Simulation summary

With r²SCAN+rVV10, we obtain for polar o-ZrO2 with 6.25% of the cations replaced by Nd and 1.56% of the O sites left vacant as compensation ((111) epitaxial film, -2% biaxial strain, alloy modeled by one Zr30Nd2O63 SQS) (remark: not checked against measurements) a unit-cell parameter a of 5.245 Å, a b-axis lattice parameter of 5.063 Å and a c lattice parameter of 5.112 Å.
Calculations on (Zn, Ti) co-doped layered hexagonal AlN with 8.33% Zn and 8.33% Ti on the cation sites, layers held flat (epitaxial constraint: wurtzite-phase (0001), biaxial strain +2%, single quasirandom configuration, Al40Zn4Ti4N48) with LDA (remark: not checked against measurements) yield a unit-cell parameter a of 3.182 Å and a c lattice parameter of 4.315 Å.
With r²SCAN+rVV10, we obtain for perovskite SrTiO3 with 1 Ca for Sr and 1 Hf for Ti in 8 formula units (one quasi-random cell, stress-free, space group P1, pseudocubic axes a ≤ b ≤ c) (remark: not checked against measurements) a cell parameter a of 3.912 Å, a unit cell parameter b of 3.915 Å, a unit cell parameter c of 3.917 Å and a formula-unit volume of 60.00 Å^3.
With PBEsol, we obtain for anatase TiO2 co-doped with 1 In and 1 Sb on Ti sites per 16 formula units (space group P1, fully optimized lattice, most stable atomic arrangement found, axes referred to ideal anatase with a ≤ b) (remark: not checked against measurements) a cell parameter a of 3.788 Å, a unit cell parameter b of 3.802 Å, a unit cell parameter c of 9.719 Å, a formula-unit volume of 34.99 Å^3 and a largest deviation of α, β or γ from 90° of 0.1 degrees.
Calculations on (Ca, Nb) co-doped layered hexagonal GaN with 25% Ca and 12.5% Nb on the cation sites, layers held flat (stress-free, Ga30Ca12Nb6N48 SQS supercell, one configuration) with PBEsol (remark: not checked against measurements) yield a unit-cell parameter a of 3.547 Å and a c lattice parameter of 4.594 Å.
Calculations on polar o-Hf0.25Zr0.75O2 with 3.12% of the cations replaced by Ba and 1.56% of the O sites left vacant as compensation (stress-free, Zr24Hf7BaO63 SQS supercell, one configuration) with PBEsol (remark: not checked against measurements) yield a unit-cell parameter a of 5.270 Å, a b-axis lattice parameter of 5.045 Å and a c lattice parameter of 5.091 Å.
Calculations on polar orthorhombic ZrO2 (Pca2₁) with C on 3.12% of anion sites, charge-compensated by vacancies on 3.12% of O sites (Zr32C2O60 supercell, zero stress) with PBEsol (remark: not checked against measurements) yield a unit-cell parameter a of 5.229 Å, a b-axis lattice parameter of 5.076 Å and a c lattice parameter of 5.093 Å.
Calculations on Al,Ta-codoped polar orthorhombic Hf0.5Zr0.5O2 (Pca2₁) with 6.25% Al and 6.25% Ta on the cation sites ((001) epitaxial film, 0% biaxial strain, alloy modeled by one Hf14Zr14Al2Ta2O64 SQS) with PBEsol (remark: not checked against measurements) yield a unit-cell parameter a of 5.243 Å, a b-axis lattice parameter of 4.996 Å and a c lattice parameter of 5.032 Å.